At the PBEsol level, the band of the antisymmetric Si-N stretch of N bonded to three Si (mixed with the skeletal bend at Si bonded to three C and N; the higher in wavenumber of 2 such; one mode per cell) at the reacting site after the step SiMe3(NMe2) → SiMe3* + NMe2* on Si3N4(0001) (β phase, clean surface) (1.5 nm² cell) (remark: such values missed their lab check in r2SCAN+rVV10; the product may have lower forms) shows a harmonic wavenumber of 902 cm^-1.